Q: What does ωB97M-V/SMD//B3LYP-D4 with 12 explicit outer waters plus a DLPNO-CCSD(T) correction found without them give for the reaction [TaO(OH)3(H2O)2] + C2H4O3 ⇌ [Ta(C2H2O3)(OH)3(H2O)] + 2 H2O in aqueous solution (ligand, in any protonation state: glycolate) (remark: not checked against measurements, and ωB97M-V/SMD's mean absolute error on binding constants is 1.8 log units)?
A: The common logarithm of the reaction equilibrium constant at 25 °C is 3.0.

Q: What does LC-ωPBE-D3(BJ)/SMD//B3LYP-D4 with no outer waters give for the aqueous complexation of [Ge(OH)4] by C2H5NO2 to produce [Ge(C2H4NO2)(OH)3(H2O)] (ligand, in any protonation state: glycinate) (remark: not checked against measurements, and ωB97M-V/SMD's mean absolute error on binding constants is 8.1 log units)?
A: The common logarithm of the reaction equilibrium constant at 25 °C is -3.3.

Q: What does ωB97M-V/C-PCM//B3LYP-D4 with no outer waters give for the exchange reaction C2H4O2 + [B(OH)4]⁻ ⇌ H2O + [B(C2H3O2)(OH)3]⁻ in aq. solution (ligand, in any protonation state: acetate) (remark: not checked against measurements, and ωB97M-V/SMD's mean absolute error on binding constants is 8.1 log units)?
A: The common logarithm of the reaction equilibrium constant at 25 °C is 4.0.

Task: estimate the ωB97M-V/C-PCM//B3LYP-D4 with no outer waters result for the reaction [WO2(OH)2(H2O)2] + C4H6O5 ⇌ [WO(C4H4O5)(OH)2] + 3 H2O in aqueous solution (ligand, in any protonation state: L-malate) (remark: not checked against measurements, and ωB97M-V/SMD's mean absolute error on binding constants is 8.1 log units).
Answer: common logarithm of the reaction equilibrium constant at 25 °C 7.1

Task: estimate the ωB97M-V/C-PCM//B3LYP-D4 with no outer waters and a literature proton hydration energy result for ligand substitution in aqueous medium ([TaO(OH)3(H2O)2] + H⁺ + HCO3⁻ ⇄ [Ta(HCO3)(OH)4(H2O)] + H2O) (ligand, in any protonation state: carbonate) (remark: not checked against measurements, and ωB97M-V/SMD's mean absolute error on binding constants is 8.1 log units).
Answer: common logarithm of the reaction equilibrium constant at 25 °C 10.4

Q: What does LC-ωPBE-D3(BJ)/SMD//B3LYP-D4 with no outer waters give for the reaction [Zr(OH)4(H2O)2] + C5H8O2 ⇌ [Zr(C5H7O2)(OH)3(H2O)] + 2 H2O in aqueous solution (ligand, in any protonation state: acetylacetonate) (remark: not checked against measurements, and ωB97M-V/SMD's mean absolute error on binding constants is 8.1 log units)?
A: The common logarithm of the reaction equilibrium constant at 25 °C is 7.0.

Q: What does ωB97M-V/C-PCM//B3LYP-D4 with no outer waters give for the reaction of [Hf(OH)2(H2O)6]²⁺ with C6H8O7 in water to give [Hf(C6H6O7)(H2O)5]²⁺ and 3 H2O (ligand, in any protonation state: citrate) (remark: not checked against measurements, and ωB97M-V/SMD's mean absolute error on binding constants is 8.1 log units)?
A: The common logarithm of the reaction equilibrium constant at 25 °C is 7.9.

Task: estimate the ωB97M-V/SMD//B3LYP-D4 with no outer waters result for the exchange reaction HF + [NbOF4(H2O)]⁻ ⇌ H2O + [NbF5(OH)]⁻ in aq. solution (remark: not checked against measurements, and ωB97M-V/SMD's mean absolute error on binding constants is 8.1 log units).
Answer: common logarithm of the reaction equilibrium constant at 25 °C 2.6 and standard molar Gibbs energy of reaction at 25 °C -15.1 kJ/mol

Q: What does DLPNO-CCSD(T)/CBS//B3LYP-D4 plus ωB97M-V/SMD solvation with no outer waters give for the aqueous complexation of [MoO2(OH)2(H2O)] by C6H6O to produce [MoO2(C6H5O)(OH)(H2O)2] (ligand, in any protonation state: phenolate) (remark: not checked against measurements, and ωB97M-V/SMD's mean absolute error on binding constants is 8.1 log units)?
A: The common logarithm of the reaction equilibrium constant at 25 °C is -1.6.

Task: estimate the LC-ωPBE-D3(BJ)/SMD//B3LYP-D4 with no outer waters result for the aqueous equilibrium [NbO(OH)4(H2O)]⁻ + C6H6O2 ⇌ [NbO(C6H4O2)(OH)2(H2O)]⁻ + 2 H2O (ligand, in any protonation state: catecholate) (remark: not checked against measurements, and ωB97M-V/SMD's mean absolute error on binding constants is 8.1 log units).
Answer: common logarithm of the reaction equilibrium constant at 25 °C 10.1

Q: What does DLPNO-CCSD(T)/CBS//B3LYP-D4 plus ωB97M-V/SMD solvation with no outer waters give for [MoO4]²⁻(aq) + C6H5NO2(aq) ⇌ [MoO3(C6H4NO2)(OH)]²⁻(aq) (ligand, in any protonation state: picolinate) (remark: not checked against measurements, and ωB97M-V/SMD's mean absolute error on binding constants is 8.1 log units)?
A: The common logarithm of the reaction equilibrium constant at 25 °C is 0.5.

Q: What does LC-ωPBE-D3(BJ)/SMD//B3LYP-D4 with no outer waters and a literature proton hydration energy give for the reaction [PtCl2(OH)2(H2O)2] + Cl⁻ + H⁺ ⇌ [PtCl3(OH)(H2O)2] + H2O in aqueous solution (remark: not checked against measurements, and ωB97M-V/SMD's mean absolute error on binding constants is 8.1 log units)?
A: The common logarithm of the reaction equilibrium constant at 25 °C is 12.8.